Relaxed structures from a DFT study of atomic Cl adsorbed on Co/Si-terminated CoSi(100) precovered with 3.4 N(CH3)2 per nm²

They can include metastable forms and reference structures, such as a clean host or a free molecule. Learned potentials proposed many of the starting structures, and made any amorphous part.

A slab (C8ClCo48H24N4Si48), relaxed in rev-vdW-DF2 with the first 48 atoms held:
133
Lattice="12.4992 0 0 -3.1248 9.3744 0 0 0 25" pbc="T T F"
Co 0 2.219 6
Co 6.25 2.219 6
Co 3.125 5.344 6
Co 9.374 5.344 6
Co 0 8.469 6
Co 6.25 8.469 6
Si 0.983 0 6.055
Si 7.232 0 6.055
Si 4.107 3.125 6.055
Si 10.357 3.125 6.055
Si 0.983 6.25 6.055
Si 7.232 6.25 6.055
Si 4.687 0.58 6.874
Si 10.937 0.58 6.874
Co 2.468 1.562 6.929
Co 8.718 1.562 6.929
Si 1.562 3.704 6.874
Si 7.812 3.704 6.874
Co -0.657 4.687 6.929
Co 5.593 4.687 6.929
Si -1.562 6.829 6.874
Si 4.687 6.829 6.874
Co 2.468 7.812 6.929
Co 8.718 7.812 6.929
Co 4.687 2.468 8.21
Co 10.937 2.468 8.21
Co 1.562 5.593 8.21
Co 7.812 5.593 8.21
Co -1.562 8.718 8.21
Co 4.687 8.718 8.21
Si 0.58 1.562 8.264
Si 6.829 1.562 8.264
Si 3.704 4.687 8.264
Si 9.954 4.687 8.264
Si 0.58 7.812 8.264
Si 6.829 7.812 8.264
Co 5.344 0 9.139
Co 11.594 0 9.139
Si 3.125 0.983 9.084
Si 9.374 0.983 9.084
Co 2.219 3.125 9.139
Co 8.469 3.125 9.139
Si 0 4.107 9.084
Si 6.25 4.107 9.084
Co -0.906 6.25 9.139
Co 5.344 6.25 9.139
Si 3.125 7.232 9.084
Si 9.374 7.232 9.084
Co 0.018 2.224 10.415
Co 6.268 2.216 10.423
Co 9.391 5.336 10.412
Co 3.138 5.353 10.426
Co 0.007 8.466 10.426
Co 6.262 8.468 10.411
Si 4.119 3.12 10.484
Si 10.361 3.113 10.471
Si 7.237 6.228 10.49
Si 0.989 6.264 10.486
Si -2.148 9.373 10.48
Si 4.11 9.365 10.504
Si 10.944 0.54 11.325
Si 4.686 0.569 11.321
Co 2.475 1.546 11.299
Co 8.724 1.539 11.33
Si 1.556 3.706 11.299
Si 7.838 3.672 11.332
Co -0.647 4.675 11.312
Co 5.629 4.657 11.341
Si -1.574 6.794 11.337
Si 4.711 6.826 11.312
Co 8.725 7.771 11.303
Co 2.494 7.803 11.367
Co 4.73 2.493 12.6
Co 10.97 2.456 12.555
Co 1.594 5.648 12.609
Co 7.863 5.588 12.612
Co -1.567 8.716 12.576
Co 4.746 8.744 12.633
Si 3.7 4.698 12.715
Si 0.543 7.801 12.748
Si 0.605 1.53 12.845
Si 6.818 1.512 12.804
Si 9.96 4.603 12.781
Si 6.844 7.762 12.774
Co 2.201 3.1 13.397
Si 3.164 0.976 13.477
Co 8.455 2.977 13.53
Si 0.089 4.058 13.472
Co -0.914 6.14 13.513
Co 5.311 6.193 13.473
Co 8.507 9.243 13.453
Co 2.105 9.349 13.543
Si 9.513 0.914 13.602
Si 6.345 4.033 13.571
Si 9.422 7.143 13.605
Si 3.252 7.179 13.586
N 10.549 0.423 15.081
N 5.638 4.833 15.073
N -2.093 6.642 15.119
N 2.583 8.021 15.081
H 3.798 3.757 15.175
H 11.356 2.374 15.277
H 0.811 6.878 15.303
H 9.582 4.693 15.402
H 6.385 7.996 15.415
H -1.335 8.611 15.411
H 4.36 9.133 15.375
H 7.424 5.869 15.506
Cl 8.121 2.578 15.745
C 4.541 4.227 15.841
C 11.204 1.473 15.884
C 1.567 7.384 15.922
C 6.572 5.434 16.04
C 10.053 5.497 15.977
C -1.707 7.762 15.998
C 3.554 8.687 15.966
C 6.96 8.74 15.981
H -0.312 1.114 16.234
H 4.037 5.004 16.442
H 6.179 0.121 16.524
H 4.939 3.446 16.513
H -1.534 5.099 16.453
H 7.817 8.235 16.457
H 6.049 6.223 16.604
H 2.034 6.627 16.581
H -2.579 8.091 16.592
H 1.084 8.148 16.55
H 10.572 1.735 16.748
H 6.939 4.669 16.744
H -0.931 7.43 16.701
H 3.979 7.964 16.689
H 9.356 5.813 16.775
H 6.317 9.17 16.77

A slab (C8ClCo48H24N4Si48), relaxed in rev-vdW-DF2 with the first 48 atoms held:
133
Lattice="12.4992 0 0 -3.1248 9.3744 0 0 0 25" pbc="T T F"
Co 0 2.219 6
Co 6.25 2.219 6
Co 3.125 5.344 6
Co 9.374 5.344 6
Co 0 8.469 6
Co 6.25 8.469 6
Si 0.983 0 6.055
Si 7.232 0 6.055
Si 4.107 3.125 6.055
Si 10.357 3.125 6.055
Si 0.983 6.25 6.055
Si 7.232 6.25 6.055
Si 4.687 0.58 6.874
Si 10.937 0.58 6.874
Co 2.468 1.562 6.929
Co 8.718 1.562 6.929
Si 1.562 3.704 6.874
Si 7.812 3.704 6.874
Co -0.657 4.687 6.929
Co 5.593 4.687 6.929
Si -1.562 6.829 6.874
Si 4.687 6.829 6.874
Co 2.468 7.812 6.929
Co 8.718 7.812 6.929
Co 4.687 2.468 8.21
Co 10.937 2.468 8.21
Co 1.562 5.593 8.21
Co 7.812 5.593 8.21
Co -1.562 8.718 8.21
Co 4.687 8.718 8.21
Si 0.58 1.562 8.264
Si 6.829 1.562 8.264
Si 3.704 4.687 8.264
Si 9.954 4.687 8.264
Si 0.58 7.812 8.264
Si 6.829 7.812 8.264
Co 5.344 0 9.139
Co 11.594 0 9.139
Si 3.125 0.983 9.084
Si 9.374 0.983 9.084
Co 2.219 3.125 9.139
Co 8.469 3.125 9.139
Si 0 4.107 9.084
Si 6.25 4.107 9.084
Co -0.906 6.25 9.139
Co 5.344 6.25 9.139
Si 3.125 7.232 9.084
Si 9.374 7.232 9.084
Co 0.016 2.213 10.428
Co 6.269 2.224 10.415
Co 3.14 5.345 10.405
Co 9.39 5.346 10.43
Co 0.011 8.46 10.412
Co 6.259 8.48 10.427
Si 7.229 0.002 10.482
Si 4.114 3.109 10.474
Si 10.366 3.118 10.487
Si 0.983 6.234 10.493
Si 7.242 6.261 10.476
Si -2.143 9.36 10.507
Si 4.688 0.546 11.328
Si 10.95 0.568 11.328
Co 2.484 1.517 11.308
Co 8.719 1.562 11.334
Si 1.579 3.676 11.291
Si 7.809 3.697 11.328
Co 5.599 4.684 11.289
Si -1.542 6.808 11.319
Si 4.676 6.809 11.328
Co 2.469 7.784 11.31
Co -0.623 4.643 11.354
Co 8.741 7.796 11.363
Co 4.736 2.475 12.575
Co 10.97 2.48 12.607
Co 1.631 5.589 12.604
Co 7.83 5.633 12.59
Co -1.511 8.73 12.627
Co 4.678 8.715 12.59
Si 9.929 4.662 12.748
Si 6.8 7.798 12.747
Si 6.835 1.506 12.81
Si 3.741 4.654 12.755
Si 0.59 7.757 12.777
Si 0.589 1.527 12.863
Co 2.238 3.056 13.381
Si 9.428 0.937 13.493
Co 8.432 3.027 13.511
Si 6.308 4.085 13.485
Co -0.924 6.169 13.474
Co 5.346 6.16 13.502
Co 2.217 9.258 13.486
Co 8.378 9.333 13.541
Si 3.212 0.939 13.575
Si 0.133 4.008 13.555
Si 9.502 7.148 13.589
Si 3.178 7.154 13.616
N 4.19 0.418 15.095
N -0.493 4.824 15.085
N 4.16 6.6 15.129
N 8.836 8.003 15.083
H 10.179 3.756 15.246
H 4.971 2.374 15.304
H 7.067 6.854 15.3
H 3.387 4.629 15.373
H 1.334 5.814 15.447
H 0.107 7.93 15.4
H -1.891 9.112 15.38
H 4.879 8.577 15.455
Cl 7.636 3.351 15.637
C 4.736 1.504 15.927
C 10.929 4.232 15.885
C 7.817 7.363 15.923
C 0.538 5.314 16.008
C 3.863 5.425 15.967
C 4.533 7.708 16.03
C -2.696 8.665 15.973
C 0.645 8.697 15.974
H 5.662 1.174 16.423
H 4.802 5.028 16.389
H 1.529 8.235 16.445
H 12.417 0.087 16.541
H 10.433 5.012 16.488
H 7.329 8.129 16.546
H 11.336 3.461 16.568
H 0.97 4.474 16.587
H 8.281 6.604 16.58
H 3.661 8.009 16.64
H 3.997 1.798 16.698
H 0.089 6.026 16.721
H 5.326 7.38 16.716
H -2.267 7.939 16.691
H 3.191 5.702 16.799
H -0.013 9.076 16.777

A slab (C8ClCo48H24N4Si48), relaxed in rev-vdW-DF2 with the first 48 atoms held:
133
Lattice="12.4992 0 0 -3.1248 9.3744 0 0 0 25" pbc="T T F"
Co 0 2.219 6
Co 6.25 2.219 6
Co 3.125 5.344 6
Co 9.374 5.344 6
Co 0 8.469 6
Co 6.25 8.469 6
Si 0.983 0 6.055
Si 7.232 0 6.055
Si 4.107 3.125 6.055
Si 10.357 3.125 6.055
Si 0.983 6.25 6.055
Si 7.232 6.25 6.055
Si 4.687 0.58 6.874
Si 10.937 0.58 6.874
Co 2.468 1.562 6.929
Co 8.718 1.562 6.929
Si 1.562 3.704 6.874
Si 7.812 3.704 6.874
Co -0.657 4.687 6.929
Co 5.593 4.687 6.929
Si -1.562 6.829 6.874
Si 4.687 6.829 6.874
Co 2.468 7.812 6.929
Co 8.718 7.812 6.929
Co 4.687 2.468 8.21
Co 10.937 2.468 8.21
Co 1.562 5.593 8.21
Co 7.812 5.593 8.21
Co -1.562 8.718 8.21
Co 4.687 8.718 8.21
Si 0.58 1.562 8.264
Si 6.829 1.562 8.264
Si 3.704 4.687 8.264
Si 9.954 4.687 8.264
Si 0.58 7.812 8.264
Si 6.829 7.812 8.264
Co 5.344 0 9.139
Co 11.594 0 9.139
Si 3.125 0.983 9.084
Si 9.374 0.983 9.084
Co 2.219 3.125 9.139
Co 8.469 3.125 9.139
Si 0 4.107 9.084
Si 6.25 4.107 9.084
Co -0.906 6.25 9.139
Co 5.344 6.25 9.139
Si 3.125 7.232 9.084
Si 9.374 7.232 9.084
Co 0.003 2.217 10.435
Co 6.266 2.209 10.413
Co 3.133 5.341 10.417
Co 9.391 5.347 10.417
Co 0.018 8.468 10.428
Co 6.272 8.477 10.41
Si 7.242 0 10.482
Si 4.104 3.108 10.493
Si 10.358 3.122 10.491
Si 0.978 6.239 10.494
Si 7.239 6.243 10.466
Si -2.131 9.373 10.486
Si 4.713 0.555 11.325
Co 8.724 1.551 11.321
Si 1.57 3.679 11.315
Si 7.804 3.674 11.325
Co 5.592 4.644 11.295
Si -1.556 6.825 11.32
Si 4.699 6.812 11.277
Co 2.489 7.797 11.321
Co 8.739 7.811 11.307
Si 10.929 0.566 11.351
Co 2.496 1.527 11.355
Co -0.651 4.665 11.357
Co 4.743 2.47 12.601
Co 10.937 2.489 12.625
Co 1.577 5.582 12.597
Co 7.822 5.593 12.553
Co 4.771 8.739 12.595
Co -1.527 8.757 12.619
Si 6.87 7.764 12.741
Si 0.539 1.531 12.755
Si 6.84 1.503 12.798
Si 3.706 4.637 12.841
Si 9.935 4.678 12.765
Si 0.579 7.772 12.798
Co 5.338 6.184 13.367
Si 3.253 7.136 13.421
Co 2.162 3.06 13.48
Co 8.454 3.063 13.502
Co -0.96 6.23 13.509
Si 9.44 7.192 13.496
Co 2.229 9.212 13.52
Co 8.43 9.252 13.546
Si 3.259 0.915 13.565
Si 9.402 0.966 13.614
Si 0.075 4.03 13.606
Si 6.304 4.05 13.555
N 10.272 0.268 15.116
N 2.622 1.757 15.069
N 7.255 3.618 15.109
N -0.476 4.992 15.098
H 6.08 7.8 15.239
H 0.878 0.575 15.298
H 4.389 2.874 15.347
H 1.506 5.721 15.337
H 6.47 1.659 15.443
H 10.123 4.117 15.394
H 7.957 5.612 15.353
H 11.287 2.074 15.515
Cl 2.201 8.814 15.756
C 1.612 1.115 15.914
C 3.575 2.456 15.948
C 0.599 5.566 15.933
C 6.55 8.545 15.899
C 6.911 2.495 15.996
C 10.9 4.641 15.968
C 7.583 4.778 15.96
C 10.791 1.267 16.063
H 0.286 6.542 16.338
H 10.472 5.56 16.403
H 1.096 1.88 16.517
H 7.824 2.132 16.498
H 3.055 3.282 16.464
H 6.679 5.108 16.505
H 7.334 8.049 16.496
H 2.096 0.387 16.591
H 5.768 8.938 16.575
H 11.511 0.791 16.747
H 9.968 1.689 16.67
H 3.992 1.756 16.694
H 8.344 4.493 16.703
H 6.2 2.819 16.776
H -1.263 3.989 16.797
H 0.829 4.885 16.774

A slab (C8ClCo48H24N4Si48), relaxed in rev-vdW-DF2 with the first 48 atoms held:
133
Lattice="12.4992 0 0 -3.1248 9.3744 0 0 0 25" pbc="T T F"
Co 0 2.219 6
Co 6.25 2.219 6
Co 3.125 5.344 6
Co 9.374 5.344 6
Co 0 8.469 6
Co 6.25 8.469 6
Si 0.983 0 6.055
Si 7.232 0 6.055
Si 4.107 3.125 6.055
Si 10.357 3.125 6.055
Si 0.983 6.25 6.055
Si 7.232 6.25 6.055
Si 4.687 0.58 6.874
Si 10.937 0.58 6.874
Co 2.468 1.562 6.929
Co 8.718 1.562 6.929
Si 1.562 3.704 6.874
Si 7.812 3.704 6.874
Co -0.657 4.687 6.929
Co 5.593 4.687 6.929
Si -1.562 6.829 6.874
Si 4.687 6.829 6.874
Co 2.468 7.812 6.929
Co 8.718 7.812 6.929
Co 4.687 2.468 8.21
Co 10.937 2.468 8.21
Co 1.562 5.593 8.21
Co 7.812 5.593 8.21
Co -1.562 8.718 8.21
Co 4.687 8.718 8.21
Si 0.58 1.562 8.264
Si 6.829 1.562 8.264
Si 3.704 4.687 8.264
Si 9.954 4.687 8.264
Si 0.58 7.812 8.264
Si 6.829 7.812 8.264
Co 5.344 0 9.139
Co 11.594 0 9.139
Si 3.125 0.983 9.084
Si 9.374 0.983 9.084
Co 2.219 3.125 9.139
Co 8.469 3.125 9.139
Si 0 4.107 9.084
Si 6.25 4.107 9.084
Co -0.906 6.25 9.139
Co 5.344 6.25 9.139
Si 3.125 7.232 9.084
Si 9.374 7.232 9.084
Co 0.013 2.224 10.432
Co 6.258 2.216 10.424
Co 3.131 5.334 10.424
Co 9.393 5.347 10.41
Co 0.021 8.467 10.422
Co 6.273 8.472 10.405
Si 0.992 0.001 10.475
Si 4.105 3.108 10.499
Si 10.363 3.125 10.485
Si 0.984 6.234 10.498
Si 7.231 6.244 10.476
Si 4.11 9.369 10.484
Si 4.721 0.557 11.325
Si 10.933 0.566 11.339
Co 8.727 1.532 11.294
Si 1.576 3.676 11.342
Si 7.807 3.676 11.288
Co 5.604 4.646 11.34
Si -1.556 6.819 11.312
Si 4.703 6.804 11.299
Co 2.497 7.775 11.327
Co 8.727 7.809 11.308
Co 2.49 1.524 11.355
Co -0.638 4.668 11.354
Co 4.712 2.481 12.614
Co 10.957 2.494 12.596
Co 1.584 5.601 12.619
Co 7.837 5.584 12.559
Co -1.546 8.738 12.586
Co 4.761 8.747 12.579
Si 6.859 7.769 12.747
Si 0.552 1.542 12.753
Si 3.689 4.642 12.777
Si 9.952 4.693 12.753
Si 0.57 7.776 12.772
Si 6.833 1.536 12.871
Co 8.452 3.087 13.379
Co 5.354 6.207 13.438
Co 2.235 9.249 13.439
Si 3.241 0.863 13.54
Si 9.395 0.98 13.542
Co 2.188 3.036 13.512
Co -0.957 6.235 13.513
Si 3.278 7.174 13.512
Si 9.438 7.198 13.491
Co 8.424 9.269 13.546
Si 0.08 4.033 13.627
Si 6.324 4.026 13.576
N 10.245 0.378 15.081
N 2.634 1.541 15.12
N -0.552 4.995 15.109
N 5.842 5.005 15.092
H 0.707 0.652 15.207
H 6.049 7.923 15.267
H 11.253 2.199 15.43
H 9.995 4.191 15.363
H 3.824 4.413 15.412
H 7.856 5.639 15.358
H 1.427 5.701 15.4
H 4.595 2.21 15.568
Cl 2.621 8.332 15.588
C 1.527 0.952 15.875
C 10.783 4.689 15.949
C 6.486 8.708 15.902
C 10.719 1.429 15.995
C 4.676 4.827 15.969
C 6.995 5.324 15.959
C 0.51 5.538 15.978
C 3.705 1.837 16.088
H 1.864 0.048 16.419
H 10.374 5.627 16.363
H 4.379 5.807 16.381
H 0.196 6.506 16.404
H 9.862 1.887 16.523
H 5.674 9.143 16.513
H 3.982 0.919 16.636
H 1.151 1.688 16.607
H 7.276 4.434 16.555
H 7.244 8.265 16.567
H 11.394 0.99 16.747
H 6.726 6.131 16.655
H 3.35 2.587 16.812
H 11.072 4.035 16.792
H 4.923 4.154 16.808
H 0.721 4.834 16.806
